First-principles data

* NiBa2N2 (Fmmm): DFT (r2SCAN) magnetic moment 0.0 μB per atom
* BaFeSeO6 (P312), on the lattice of BaFeTeO6: PBEsol+SOC (remark: doubtful) magnetic moment 0.2 μB per atom
* AlFe (Pm-3m): r2SCAN+rVV10 magnetic moment 0.4 μB per atom
* CrY2N (R-3m), (0001) biaxial strain, ε = +1.5%: DFT (PBEsol) magnetic moment 0.8 μB per atom
* KErTe2 (R-3m): HISS magnetic moment 0.8 μB per atom
* MnCuGa (P63/mmc): rev-vdW-DF2+SOC magnetic moment 0.9 μB per atom
* SnVS2Se2 (P-3m1), (0001) biaxial strain, ε = -2%: HSEsol magnetic moment 0.2 μB per atom
* NiCo3Fe6 (Amm2): DFT (LDA) magnetic moment 2.0 μB per atom
* ordered Mg0.5Zn1.5Ni (P6/mmm), in the MgPd2Zn3 lattice: DFT (r2SCAN) magnetic moment 0.0 μB per atom
* ZnMn3C (Pm-3m): DFT (PBEsol) (remark: doubtful: two programs disagree under PBEsol) magnetic moment 1.1 μB per atom; vs expt.: saturation moment per atom = 0.6 μB (perovskite)
* Mn2SrSb2 (P-3m1), (0001) biaxial strain, ε = +2%: DFT (r2SCAN) (remark: not the ground state; doubtful: it relaxed to a cell whose proportions differ from the given one's by over 8%) magnetic moment 2.0 μB per atom
* FeVSb (P63/mmc), -1.5% [1-100] uniaxial strain: hybrid DFT (HSE06) (remark: doubtful) magnetic moment 1.2 μB per atom
* Al2CoRh3Ni2 (Fmmm): N12 magnetic moment 0.3 μB per atom
* Ti2AgIn (P4/mmm): DFT (PBEsol) magnetic moment 0.2 μB per atom
* Co2EuGe2 (I4/mmm): PBEsol+U magnetic moment 1.4 μB per atom
* ZnRuBa2O6 (Fm-3m), +2% [111] uniaxial strain: v2-sregTM (remark: not the ground state) magnetic moment 0.2 μB per atom
* SrMoF6 (I4/m), +2% uniaxial strain along [110], other dimensions held: DFT (PBEsol) magnetic moment 0.2 μB per atom
* CoRhReSi (F-43m), in the MnRhCoSi lattice: hybrid DFT (HSE06) magnetic moment 1.2 μB per atom
* L12 Ni3Cr (Pm-3m), -2% [001] uniaxial strain: WC magnetic moment 0.5 μB per atom
* AgCuSe4O10 (P-1): rVV10 magnetic moment 0.0 μB per atom
* CoNi2Cs2S4 (Fmmm): r2SCAN+rVV10 magnetic moment 0.1 μB per atom
* InMoCa2N (P4/mmm): DFT (PBEsol) magnetic moment 0.2 μB per atom
* CuZnBa2P2 (P-6m2): HISS magnetic moment 0.1 μB per atom
* Gd3ScO (Pm-3m): PBEsol+SOC (remark: not the ground state) magnetic moment 4.3 μB per atom